Simulation summary

| Compound | Symmetry | Method | Density of Tm d states at the Fermi level [per eV per Tm atom] |
|---|---|---|---|
| TmZn3 | Pnma | r²SCAN | 0.88 |
| orthorhombic TmAu3 intermetallic | Pmmn | r²SCAN | 0.56 |